Calculated properties

r2SCAN gives the neutral V_Sc defect in InAlScYN₄ (P2/m) (32-atom simulation cell, with respect to the elemental phases) an E_f of 9.11 eV.